Simulation summary

* high-temperature clinoenstatite (MgSiO3) in No. 15, 300 K: r²SCAN wavenumber below which modes carry 50% of the heat in a polycrystal with 100 nm grains 126 cm⁻¹, wavenumber below which modes carry 90% of the heat in a polycrystal with 100 nm grains 374 cm⁻¹
* Sr2Cr3O8 in P-1, at 600 K: r2SCAN+U wavenumber below which modes carry 50% of the heat in a polycrystal with 100 nm grains 77 cm⁻¹, wavenumber below which modes carry 90% of the heat in a polycrystal with 100 nm grains 255 cm⁻¹
* MnCrGeO6 in No. 102, 600 K: r2SCAN+U wavenumber below which modes carry 50% of the heat in a polycrystal with 100 nm grains 143 cm⁻¹, wavenumber below which modes carry 90% of the heat in a polycrystal with 100 nm grains 321 cm⁻¹
* AgVAsO6 in No. 15, 600 K: r²SCAN wavenumber below which modes carry 50% of the heat in a polycrystal with 100 nm grains 74 cm⁻¹, wavenumber below which modes carry 90% of the heat in a polycrystal with 100 nm grains 210 cm⁻¹